First-principles data

Task: estimate the transition-state theory on optB88-vdW//r²SCAN+rVV10 result for the reaction O-H* + AlMe2(OiPr) → O-AlMe(OiPr)* + CH4 (AlMe2(OiPr) = isopropoxodimethylaluminium) on amorphous HfO2 film surface with an areal OH density of 6.7/nm² (lateral cell area 1.19 nm², under 10 Pa of gas) (remark: r2SCAN+rVV10 missed its lab check on sticking probabilities; includes a rearrangement of the surface; one patch of a glass that a learned potential made; with estimated vibrations).
Answer: common logarithm of the forward reaction rate coefficient (per second, from the adsorbed state) at 250 °C 4.6

Q: What does ωB97X-D3(BJ) give for gaseous YS⁻ (singlet, anion of: yttrium monosulfide)?
A: The charge on the Y atom from Hirshfeld population analysis (HPA) is -0.25 e and the charge on the S atom from Hirshfeld population analysis (HPA) is -0.75 e.